Calculated properties

Q: What does ωB97M-V/SMD//B3LYP-D4 give for the aqueous cleavage of the Si-O bond of Si(OH)2-O in the ring Si(OH)2O(SiH2O)3 (a cluster model of SiO2) by water (helped by H3PO4) (3 additional explicit H₂O, etchant at 1 mol L⁻¹, associative reaction path) (remark: this method missed its lab check; in ωB97M-V/SMD it lies below a neighboring minimum, so is no barrier from that side)?
A: The relative Gibbs energy of TS1 (Si-O bond forming and H transfer, 25 °C, separated reactants taken as zero) is 80.2 kJ/mol and the relative free energy of the second transition structure (H transfer) at 25 °C, with the sum of the isolated reactants set to zero is 87.8 kJ/mol.

Q: What does PBE0-D3(BJ)/SMD//B3LYP-D4 give for the aqueous oxidation of the Si-As bond of SiH2(OH)-AsH2 (a cluster model of arsenic-doped silicon) by H2O2 (reactants plus 3 explicit H2O, etchant conc. 1 M, multistep oxidative route) (remark: this method missed its lab check; in ωB97M-V/SMD it lies below a neighboring minimum, so is no barrier from that side)?
A: The relative Gibbs energy of TS1 (Si-O bond forming and H transfer, 25 °C, separated reactants taken as zero) is 61.6 kJ/mol.

Q: What does r2SCAN-D4/SMD//B3LYP-D4 give for Si–H bond cleavage in SiH(SiH3)2-H (Si cluster model) by H2O in aqueous solution (pure water, 4 explicit water molecules added, via the associative pathway) (remark: this method missed its lab check; in ωB97M-V/SMD it lies below a neighboring minimum, so is no barrier from that side)?
A: The G(TS1) − ΣG(isolated reactants) at 25 °C (Si–O bond formation and 2 H transfers) is 100.3 kJ/mol.

Task: estimate the PBE0-D3(BJ)/SMD//B3LYP-D4 result for the aqueous cleavage of the Si-N bond of Si(NHSiH3)2F-NHSiH3 (a cluster model of silicon nitride) by H2O2 (keeping its O-O bond) (3 additional explicit H₂O, etchant at 1 mol L⁻¹, associative reaction path) (remark: this method missed its lab check; in ωB97M-V/SMD it lies below a neighboring minimum, so is no barrier from that side).
Answer: relative Gibbs energy of TS1 (Si-O bond forming and H transfer, 25 °C, separated reactants taken as zero) 58.6 kJ/mol and relative free energy of the second transition structure (H transfer) at 25 °C, with the sum of the isolated reactants set to zero 58.1 kJ/mol

Task: estimate the PBE0-D3(BJ)/SMD//B3LYP-D4 result for aqueous-phase scission of the germanium–silicon bond in GeH(GeH3)(SiH3)-SiH3 (a molecular model for SiGe) by the F⁻ ion (3 more waters included explicitly, 1 mol dm⁻³ etchant, proceeds directly with no adduct) (remark: this method missed its lab check; no saddle was found, so a constrained structure stands in for it).
Answer: G_rel of the first TS (Ge-F forming, Ge-Si breaking) at 25 °C, referenced to the free reactants 177.4 kJ/mol and G_rel(TS2) at 25 °C (Ge–O bond making, isolated reactants = 0) 182.0 kJ/mol

Task: estimate the PBE0-D3(BJ)/SMD//B3LYP-D4 result for the aqueous wet-etch step in which H3PO4 breaks the Si-F bond of Si(SiH3)3-F (a cluster model for silicon previously etched with a halogen) (3 additional explicit H₂O, etchant at 1 mol L⁻¹, associative reaction path) (remark: this method missed its lab check; in ωB97M-V/SMD it lies below a neighboring minimum, so is no barrier from that side).
Answer: relative Gibbs energy of TS1 (Si-O bond forming and H transfer, 25 °C, separated reactants taken as zero) 45.1 kJ/mol

Task: estimate the ωB97M-V/C-PCM//B3LYP-D4 result for the aqueous cleavage of the Ti-N bond of Ti(NH2)3-NHTi(NH2)3 (a cluster model of a nitrogen-rich nitride of Ti) by H2O2 (keeping its O-O bond) (explicit solvation by 3 further H2O, 1 mol dm⁻³ etchant, mechanism in which the metal first coordinates the new ligand) (remark: this method missed its lab check; in ωB97M-V/SMD it lies below a neighboring minimum, so is no barrier from that side; includes the metal's uptake of water; the metal may hold too few waters; forms with a further bridge, which can be much lower, were left out).
Answer: relative Gibbs energy of TS1 (Ti-O bond forming and H transfer, 25 °C, separated reactants taken as zero) -329.4 kJ/mol

Task: estimate the r2SCAN-D4/SMD//B3LYP-D4 result for the aqueous cleavage of the Ge-H bond of Ge(OH)3-H by water (3 further explicit waters, in pure water, associative path) (remark: this method missed its lab check; in ωB97M-V/SMD it lies below a neighboring minimum, so is no barrier from that side).
Answer: G(TS1) − ΣG(isolated reactants) at 25 °C (Ge–O bond formation and 2 H transfers) 55.4 kJ/mol